Computed values

According to r2SCAN+rVV10, tetragonal ZrAl3(101) on a cubic TiN(100) substrate, lattice match 2 has a W_sep of 1.85 J/m2, a shortest interfacial contact distance of 1.94 Å and a contact potential difference Φ(ZrAl3) − Φ(TiN) of 1.45 eV.

At the r2SCAN+rVV10 level, cubic LaRu2(110) on a fcc Cu(110) substrate, lattice match 4 shows a W_sep of 3.36 J/m2, a shortest interfacial contact distance of 2.47 Å and a contact potential difference Φ(LaRu2) − Φ(Cu) of -0.733 eV.

According to r2SCAN+rVV10, monoclinic AlWO4(20-1) on a cubic InP(110) substrate has a W_sep of 0.552 J/m2, a shortest interfacial contact distance of 1.65 Å and an interfacial dipole energy of 0.757 eV.

At the r2SCAN+rVV10 level, fcc Al(100) on a tetragonal KrF2(112) substrate (remark: this method failed a lab check: work of separation) shows a W_sep of 8.62 J/m2.

According to r2SCAN+rVV10, cubic SnTe(110) on a cubic Y2O3(110) substrate has a W_sep of 0.815 J/m2, a shortest interfacial contact distance of 2.10 Å and an interfacial dipole energy of 2.10 eV.

According to r2SCAN+rVV10, Pm-3m TmTl(110) on F-43m ThNiSn(110) (remark: this method failed a lab check: work of separation) has a W_sep of 2.10 J/m2.

At the r2SCAN+rVV10 level, Pmmn Cu3Ge(100) on P21/m HfSe3(001) (remark: this method failed a lab check: work of separation) shows a W_sep of 0.753 J/m2.

At the r2SCAN+rVV10 level, cubic Pd3Sn(111) on a rhombohedral Sb2Te3(0001) substrate (remark: this method failed a lab check: work of separation) shows a W_sep of 1.01 J/m2.

According to r2SCAN+rVV10, P-3m1 Ba3MgNb2O9(11-20) on P42/nmc HfO2(100) has a W_sep of 1.72 J/m2, a shortest interfacial contact distance of 2.00 Å and an interfacial dipole energy of 0.432 eV.

At the r2SCAN+rVV10 level, monoclinic ZrS3(001) on an orthorhombic Al4CO4(110) substrate shows a W_sep of 0.238 J/m2, a shortest interfacial contact distance of 2.59 Å and an interfacial dipole energy of -0.830 eV.

At the r2SCAN+rVV10 level, I4/m CsAgO(110) on I-42d CuGaS2(101) shows a W_sep of 0.551 J/m2, a shortest interfacial contact distance of 1.91 Å and an interfacial dipole energy of -2.34 eV.

According to r2SCAN+rVV10, body-centered tetragonal In(001) on a cubic Ta3Al2C(100) substrate has a W_sep of 2.48 J/m2, a shortest interfacial contact distance of 2.35 Å and a contact potential difference Φ(In) − Φ(Ta3Al2C) of -0.0656 eV.

According to r2SCAN+rVV10, trigonal MgBe2N2(10-11) on a cubic CsPbCl3(100) substrate has a W_sep of 0.412 J/m2, a shortest interfacial contact distance of 2.65 Å and an interfacial dipole energy of 0.0806 eV.

According to r2SCAN+rVV10, fcc Pd(100) on a tetragonal ZnSnP2(110) substrate, lattice match 4 (remark: this method failed a lab check: work of separation) has a W_sep of 3.20 J/m2.

At the r2SCAN+rVV10 level, rhombohedral RbHoS2(10-14) on a cubic Rb2Se(110) substrate shows a W_sep of 0.361 J/m2, a shortest interfacial contact distance of 2.90 Å and an interfacial dipole energy of 0.287 eV.

At the r2SCAN+rVV10 level, bcc K(100) on an orthorhombic FeAl3Si2(001) substrate shows a W_sep of 1.34 J/m2, a shortest interfacial contact distance of 3.40 Å and a contact potential difference Φ(K) − Φ(FeAl3Si2) of -2.53 eV.